First-principles data

## TiVSi₂ (Pmmm)
GGA-PBEsol results
remark: doubtful
mean Fermi velocity: 3.642 10⁵ m/s

## GaAl3B4N8 (Pmm2)
PBE+D3(BJ) results
remark: doubtful
hole mass (harmonic mean over directions): 0.834 m_e

## Al₆N₅Sb (Cm)
GGA-PBEsol results
density of states within about 0.4 eV of the Fermi level: 0.107 states/eV per atom

## FeNi₉ (P6̄m2)
PET-OMat-S (machine-learned potential) results
remark: without LO-TO splitting
top optical phonon: 296 cm⁻¹

## HgSb (Pbca)
r2SCAN+D4 results
density of states within about 0.4 eV of the Fermi level: 0.105 states/eV per atom

## Ba₂SiN₂Cl₂ (C2/m), at p = 2 GPa
GGA-PBEsol results
volume: 24 Å³ per atom

## Ge₅Si (P3m1)
GGA-PBEsol results
lattice constant a: 3.991 Å
lattice constant c: 9.761 Å
density: 4.826 g/cm³
mean distance to the nearest neighbour: 2.431 Å
shortest distance from Si to its first shell of neighbours: 2.405 Å
longest distance from Si to its first shell of neighbours: 2.430 Å

## WMoTe₄ (P6̄m2)
rev-vdW-DF2 results
bulk modulus: 40 GPa